{"compound": "hydroxylated monoclinic HfO2 (001) facet with 7.6 μ-OH groups per nm²", "system": "Ta atom (in C8H24N4Ta; bonded to 4 N, and to 3 O of the surface) of the adsorbed product of the step O-H* + Ta(NMe2)5 → O-Ta(NMe2)4* + HNMe2, 0.95 nm⁻² coverage", "method": "r2SCAN on r2SCAN+rVV10 geometries", "remark": "the product may have lower forms", "Ta Bader charge (ground state) [e]": 2.71, "Bader atomic charge q(Ta) in the core-hole final state, hole charge counted [e]": 2.43, "ΔN_Bader of the adsorbate (core-hole state minus ground state, overestimates charge transfer)": 0.39}
{"compound": "hydroxyl-terminated hexagonal La2O3(0001) with a surface OH density of 10.0 nm⁻²", "system": "Ta atom (in C8H20N2OTa; bonded to 2 N and O, and to 2 O of the surface) of the adsorbed product of the step O-Ta(NtBu)(NEt2)2* + H2O → O-Ta(NtBu)(NEt2)(OH)* + HNEt2 (earlier: Ta(NtBu)(NEt2)3 binds at O-H and loses NEt2 as HNEt2), 0.83 nm⁻² coverage", "method": "r2SCAN on r2SCAN+rVV10 geometries", "remark": "one of several forms of this termination; the surface is metastable, as it has a lower form; the product may have lower forms; a little less sure, as it converged slowly", "Bader atomic charge q(Ta) in the core-hole final state, hole charge counted [e]": 2.42, "ΔN_Bader of the adsorbate (core-hole state minus ground state, overestimates charge transfer)": 0.37}